Calculated properties

[PBEsol ΔSCF on r2SCAN+rVV10 geometries] clean surface of Al2O3 in the amorphous phase, surface Al atom (bonded to 3 O, and to 2 O of the adsorbate; 0.5 Å below the adsorbate-free surface's top heavy atom) beside reacted acetylacetone (enol) (split into C5H7O2 (on Al) and H (on O)), coverage 0.90 per nm² (remark: one small patch, and a learned potential made the glass; other products may be lower): Al 2p3/2 chemical shift referenced to the substrate's own Al 2p3/2 line = -0.02 eV